First-principles data

1. cubic InAs (No. 216), uniaxial tension along [100] superimposed on a constant hydrostatic tensile stress of 2 GPa, other stress components relaxed, stress and strain relative to the hydrostatic state: r²SCAN bond distance r_In–As (bond with the largest elongation, ε_tensile = 12.5%) 2.741 angstrom, bond distance r_In–As (bond with the largest elongation, ε_tensile = 15%) 2.758 angstrom, bond distance r_In–As (bond with the largest elongation, ε_tensile = 17.5%) 2.777 angstrom, bond distance r_In–As (bond with the largest elongation, ε_tensile = 20%) 2.797 angstrom, bond distance r_In–As (bond with the largest elongation, ε_tensile = 22.5%) 2.818 angstrom, bond distance r_In–As (bond with the largest elongation, ε_tensile = 25%) 2.839 angstrom